Simulation summary

formula; space group; case; theory; remark; log10 permeability in atoms/(m·s) at 100 °C; log10 permeability in atoms/(m·s) at 400 °C; log10 permeability in atoms/(m·s) at 800 °C
tantalum(III) nitride (TaN); P-6m2, No. 187; interstitial iodine diffusion, at rest I takes a site of N and pushes that atom out, in the fastest direction, within the (001) plane, under 1 bar each of HI and H2, as if the solution stayed dilute and no compound formed; r²SCAN+rVV10 + harmonic transition-state theory on rescaled r²SCAN geometries and vibrations; "not checked against measurements; the small cell strains the interstitial, raising its energy; the small cell strains the saddle, raising its energy; one saddle of the network is mostly a move of host atoms, with an assumed prefactor; a lower path may have been missed"; -280.6; -148.2; -86.7